DFT results

Calculations on Ni2CoAl (space group I4/mmm, No. 139) with r2SCAN meta-GGA yield an intraband plasma frequency of 5.28 eV, a √⟨v_F²⟩ of 5.52 ×10⁵ m/s, a resistivity–mean free path product (ρλ) of 11.3 ×10⁻¹⁶ Ω m², a minimum plasma energy ħω_p of 4.85 eV, a highest plasma frequency ωp in any direction of 6.05 eV and a resistivity × MFP along the best axis of 9.91 ×10⁻¹⁶ Ω m².